Simulation summary

## In2Si2O7 (C2/m)
MACE-MPA-0 (machine-learned potential) results
shear modulus (Hill average): 60.15 GPa
Young's modulus (Hill average): 158.2 GPa
Poisson's ratio (Hill average): 0.315
longitudinal speed of sound in a polycrystal: 6.793 km/s
transverse speed of sound in a polycrystal: 3.530 km/s
elastic Debye temperature: 507.6 K

## Al2NP (Cm)
DFT-PBEsol results
shear modulus (Hill average): 66.30 GPa
Young's modulus (Hill average): 169.1 GPa
Poisson's ratio (Hill average): 0.276
Vickers hardness (empirical estimate): 10.01 GPa
longitudinal speed of sound in a polycrystal: 8.742 km/s
transverse speed of sound in a polycrystal: 4.866 km/s

## Mg2Zn2SSeTe2 (P-4)
MACE-MPA-0+D3(BJ) (machine-learned potential) results
shear modulus (Hill average): 18.44 GPa
Young's modulus (Hill average): 49.35 GPa
elastic constant C11: 66.01 GPa
elastic constant C12: 43.86 GPa
elastic constant C13: 43.60 GPa
elastic constant C33: 62.96 GPa

## Cu2NiAlTe4 (I-42m)
PET-OMat-S (machine-learned potential) results
shear modulus (Hill average): 7.84 GPa
Young's modulus (Hill average): 22.45 GPa
elastic constant C11: 60.73 GPa
elastic constant C12: 52.51 GPa
elastic constant C13: 50.49 GPa
elastic constant C33: 61.62 GPa

## BiSb7 (R3m)
DFT-PBEsol results
shear modulus (Hill average): 24.99 GPa
Young's modulus (Hill average): 62.79 GPa
highest zone-centre vibration of the computed cell: 142.7 cm⁻¹
energy of mixing from Bi and Sb in the R-3m structure: 3.290 meV/atom
Poisson's ratio (Hill average): 0.256
longitudinal speed of sound in a polycrystal: 3.260 km/s

## ordered Ge1.5Si1.5C4 (R3m)
PET-OMAD-S (machine-learned potential) results
shear modulus (Hill average): 163.1 GPa
Young's modulus (Hill average): 385.9 GPa
elastic constant C11: 433.3 GPa
elastic constant C12: 110.2 GPa
elastic constant C13: 55.08 GPa
elastic constant C33: 520.1 GPa

## BaIrGeO6 (P312)
DFT-PBEsol results
remark: not the ground state; doubtful
shear modulus (Hill average): 37.44 GPa
Young's modulus (Hill average): 99.80 GPa
elastic constant C11: 204.1 GPa
elastic constant C12: 108.5 GPa
elastic constant C13: 57.00 GPa
elastic constant C33: 111.2 GPa

## SrCuBi (R3m)
PET-OMat-S (machine-learned potential) results
shear modulus (Hill average): 19.60 GPa
Young's modulus (Hill average): 49.61 GPa
elastic constant C11: 82.81 GPa
elastic constant C12: 23.11 GPa
elastic constant C13: 21.26 GPa
elastic constant C33: 40.05 GPa

## LaSc5Rh4 (P4/mmm)
DFT-PBEsol results
shear modulus (Hill average): 43.84 GPa
Young's modulus (Hill average): 114.3 GPa
elastic constant C11: 163.2 GPa
elastic constant C12: 88.42 GPa
elastic constant C13: 63.58 GPa
elastic constant C33: 130.6 GPa

## Ba2CrNbO6 (Fm-3m)
MACE-MPA-0 (machine-learned potential) results
remark: not the ground state
shear modulus (Hill average): 83.51 GPa
Young's modulus (Hill average): 211.3 GPa
elastic constant C11: 249.8 GPa
elastic constant C12: 100.3 GPa
elastic constant C44: 89.92 GPa
Poisson's ratio (Hill average): 0.265

## MgHg2Se3 (Cm)
DFT-PBEsol results
shear modulus (Hill average): 14.04 GPa
Young's modulus (Hill average): 38.48 GPa
Poisson's ratio (Hill average): 0.370
longitudinal speed of sound in a polycrystal: 3.229 km/s
transverse speed of sound in a polycrystal: 1.464 km/s
elastic Debye temperature: 161.9 K

## Ti2NbMo3 (Amm2)
PET-OMat-S (machine-learned potential) results
shear modulus (Hill average): 45.78 GPa
Young's modulus (Hill average): 126.7 GPa
Poisson's ratio (Hill average): 0.383
longitudinal speed of sound in a polycrystal: 5.476 km/s
transverse speed of sound in a polycrystal: 2.382 km/s
elastic Debye temperature: 315.6 K